| formula | space group | case | method | remark | result |
|---|---|---|---|---|---|
| triclinic ScInF4 | P-1 | Ti substituting for Sc, 1 out of 6 | DFT-LDA | - | net spin moment of the cell 1 μB; largest spin moment on one atom 0.980 μB |
| monoclinic Ca2MnBr6 | C2/m | - | SCAN | doubtful: it includes the strain energy of another functional's geometry | formation energy -2.04 eV per atom |
| hexagonal ScV3B8 | P6/mmm | neutral vacant Sc site, supercell of 48 atoms | SCAN+rVV10 | - | density of states within about 0.4 eV of the Fermi level 0.302 states/eV per atom |
| Rh6CoPt2 | - | (100) film, about 11 Å thick (on the ordered crystal's own axes), with Cu for the outermost Rh | HSE06 hybrid DFT | doubtful | work function 4.53 eV |
| tetragonal ScTi2Fe3 | P4/mmm | - | GGA-PBEsol | without LO-TO splitting | highest zone-center phonon frequency 358 cm⁻¹ |
| monoclinic TiPd4Au3 | C2/m | In substituting for Au (next to 4 Au and 8 Pd), 1 out of 12 | OFR2 | doubtful: it includes the strain energy of another functional's geometry | substitution energy -1.18 eV |
| orthorhombic Ba2Au2Sn (100) | Immm | 4.8 Å thin film | r²SCAN+D3(BJ) | doubtful: the gap is so narrow that the bands may be crossed or inverted | calculated band gap 0.10 eV |
| orthorhombic TiVO4 (110) | Pmma | 7.9 Å thin film | HSE06 hybrid DFT | doubtful | electron affinity 4.19 eV |
| Nb6Zn2Mg3In | I4mm | - | GGA-PBEsol | - | volume 17.5 Å³ per atom |
| Mg3Y3CuZnAl | P-6 | - | DFT-LDA | - | density of states within about 0.4 eV of the Fermi level 0.712 states/eV per atom |
| orthorhombic BaCo2Ga5 (100) | Immm | 4.0 Å thin film | HSE06 hybrid DFT | - | calculated band gap 0.00 eV |
| monoclinic Zn3Ta2O8 | C2/c | Cu substituting for Zn (site 2 of 2), 1 out of 6 | r2SCAN meta-GGA | - | substitution energy 2.44 eV |
| triclinic Bi3Sb3S4Te5 | P1 | 2D slab, 1 monolayer | sX-LDA | - | calculated smallest direct gap 1.234 eV |
| tetragonal Tl2PtCl4Br2 | I4/mmm | Bi substituting for Pt, 1 out of 4 | WC | doubtful: it includes the strain energy of another functional's geometry | substitution energy -0.47 eV |
| orthorhombic SrAuAg | Pnma | - | HISS | doubtful | density of states within about 0.4 eV of the Fermi level 0.317 states/eV per atom |
| Ag5In2Sn | Pmmm | - | DFT-LDA | doubtful: the k-mesh, or the interpolation on it, may be too coarse | density of states within about 0.4 eV of the Fermi level 0.332 states/eV per atom |
| AuSnSb | P213 | (001) surface, 13.3 Å film | r2SCAN meta-GGA | - | mean distance to the nearest neighbour 2.690 Å; distance between the film's outermost nuclei 11.07 Å; shortest distance between two atoms 2.625 Å |
| full-Heusler ZrNi2Sn (110) | - | 4.4 Å thin film | r2SCAN meta-GGA | - | surface energy 1.56 J/m² |
| tetragonal BeInAlSe4 | I-4 | neutral Al on the In site, supercell of 56 atoms | GW (G0W0@r²SCAN) | - | calculated widest gap near the Fermi level 2.889 eV; calculated gap between filled and empty levels 2.889 eV |
| Ti3VCo4 | P4/mmm | - | r2SCAN meta-GGA | - | volume 13.0 Å³ per atom |
| K2CdGeO4 | I-4 | (100) surface, 8.8 Å film | HSE06 hybrid DFT | - | surface energy 0.54 J/m² |
| Nb2Pt2Se3STe4 | - | 2D slab | DFT-LDA | - | formation energy -0.37 eV per atom |
| Sn2Ge2S3Se5 | Pm | sheet, 2 layers | r²SCAN+D3(BJ) | doubtful | ionization potential 6.36 eV |
| rutile VO2 | P42/mnm | (101) surface, 9.5 Å film | r2SCAN meta-GGA | - | density of states within about 0.2 eV of the Fermi level 0.272 states/eV per atom; spin polarisation near the Fermi level 100 %; largest spin moment on one atom 1.290 μB |
| Ag2CdGeS4 | I-42m | (100) surface, 13.9 Å film | r2SCAN meta-GGA | - | ionization potential 6.34 eV |
| trigonal Zr3Ti3NiSb2 | P31m | neutral vacant Ti site, relative to the pure elements, supercell of 27 atoms | r2SCAN meta-GGA | - | formation energy 2.55 eV |
| tetragonal HfZrPt2 | P4mm | - | WC | - | density of states within about 0.4 eV of the Fermi level 0.828 states/eV per atom |
| monoclinic SrAgCrSe3 | P2_1/m | neutral vacant Cr site, supercell of 24 atoms | MVS | doubtful: the moment doesn't fit the electron count, so bands are partly filled on this k-mesh | calculated widest gap near the Fermi level 0.376 eV; calculated gap between filled and empty levels 0.000 eV |
| monoclinic NaAuS2O8 | P2_1/c | neutral vacant O site (site 1 of 4), relative to the pure elements, supercell of 48 atoms | WC | doubtful: it includes the strain energy of another functional's geometry | formation energy 2.10 eV |
| tetragonal Zr4RuRh (101) | P4/mmm | 9.4 Å thin film | GGA-PBEsol | - | work function 3.09 eV |
| Fe3Co2Pd | P4/mmm | (110) surface, 7.7 Å film | r2SCAN meta-GGA | - | surface energy 2.30 J/m² |
| orthorhombic SnGe2Se2Te (110) | Cmc2_1 | 17.1 Å thin film | TPSS | - | electron affinity 3.59 eV |